Calculated properties

Ag in Fm-3m, Sb on Ag's site at the 1/2⟨110⟩ edge dislocation, Burgers vector 1/2⟨110⟩, line along ⟨112⟩, glide plane (111), one defect per 9.9 Å of line by GGA-PBEsol -> nearest-neighbor distance of Sb at the dislocation core 2.84 angstrom, Löwdin atomic charge of Sb at the dislocation core -0.72 e, core-centre distance of the minimum-energy site 4.8 angstrom, excess Voronoi volume of the lowest-energy site, evaluated in the undecorated dislocation core 5.6 %